Computed values

| Formula | Space group | System | Theory | Remark | Isotropic ²⁷Al hyperfine coupling a [MHz] | Axial ²⁷Al hyperfine coupling b (A∥ = a + 2b) [MHz] |
|---|---|---|---|---|---|---|
| AlN | - | oxygen–yttrium defect pair ($\mathrm{O_{N}}$–$\mathrm{Y_{Al}}$), charge 0, spin 1/2, about C1 symmetry, nucleus: Al with 4 N at 1.85 to 1.90 Å, 5.37 Å from the atom with the most spin | PBEsol on HSE06 geometries | this charge is never the stable one; the isotropic part lacks core polarization | 17.6 | 0.55 |
| θ-Al2O3 | C2/m | vacancy of Al next to interstitial H, charge 0, spin 1, on the Al site with 4 O at a mean 1.77 Å, about C1 symmetry, nucleus: Al with 6 O at 1.81 to 1.97 Å, part of the defect, 3.53 Å from the atom with the most spin | PBEsol on HSE06 geometries | the isotropic part lacks core polarization | -9.59 | 0.25 |